Calculated properties

According to HSE06, K2AlGaSe4 (space group P1) has an energy of formation of -1.18 eV per atom.
At the GW (G0W0 from PBEsol) level, SSeSnZn (space group #156) shows a calculated smallest direct gap of 1.651 eV.
According to r²SCAN+D3(BJ), As2Mg2Sc (space group #164) (under biaxial strain of -2% in the (10-10) plane) has a lattice constant c of 6.478 Å, a density of 4.065 g/cm³, a mean distance to the nearest neighbour of 2.610 Å, a shortest distance from Mg to its first shell of neighbours of 2.553 Å, a longest distance from Mg to its first shell of neighbours of 2.678 Å and a strain normal to the (10-10) plane of 1.694 %.
At the optB88-vdW level, ordered Hf2In0.5Ga0.5N (space group #187) shows a density of states within about 0.2 eV of the Fermi level of 0.303 states/eV per atom.
At the PBEsol level, Ba2Fe2H2OSe2 (space group #139) shows an elastic constant C13 of 39.39 GPa, an elastic constant C33 of 60.63 GPa, an elastic constant C44 of 38.08 GPa, a largest spin moment on one atom of 3.249 μB, a Poisson's ratio (Hill average) of 0.269 and a longitudinal speed of sound in a polycrystal of 4.186 km/s.
According to evGW0@r²SCAN, SbN9 (space group R-3) (at 1 GPa) has a calculated band gap of 4.98 eV.
At the r2SCAN level, AgAl2LiTe4 (space group #82) shows a volume of 30.4 Å³ per atom.
At the vdW-DF2 level, CoNi2 (space group C2/m) (-3% uniaxial strain along [010]) shows a density of states within about 0.2 eV of the Fermi level of 1.058 states/eV per atom, a spin polarisation near the Fermi level of -70.79 % and a largest spin moment on one atom of 1.587 μB.